Simulation summary

We ran LDA on V substituting for W in BaWO4 [C2/c] (1 in 4) and found that its total spin magnetic moment of the cell is 1 Bohr magnetons and its largest on-site spin moment is 0.244 Bohr magnetons.